The reaction O-H* + Mo(PhEt)2 → O-Mo(PhEt)(PhEt·H)* (Mo(PhEt)2 = bis(ethylbenzene)molybdenum) at a full inhibitor layer of acetylacetone (enol) (bound by Hacac + OH* → C5H7O2* + H2O; 3.6 per nm²), less one molecule per cell, on amorphous Al2O3 surface with an OH density of 7.2 nm⁻² (1.11 nm² cell) was studied in r2SCAN+rVV10 (remark: an unconfirmed saddle; one patch of a glass that a learned potential made; the slab has a lower form), where its Bader net atomic charge of the reacting O at the saddle point equals -1.40 e, its Bader net atomic charge of the reacting H at the saddle point equals 0.32 e, its Bader net atomic charge of the reacting Mo at the saddle point equals 1.43 e and its Bader net atomic charge of the reacting C at the saddle point equals -0.29 e. Within HSE06 on r2SCAN geometries, an O atom (bonded to 3 In and 1 Ga at 1.84 to 2.61 Å) in a-InGaZnO4 (low density, 5.53 g/cc) (defect-free, quenched sample 5) (remark: such values missed their lab check; a learned potential made the glass) is found to have a ¹⁷O quadrupolar coupling constant C_Q of 3.77 MHz.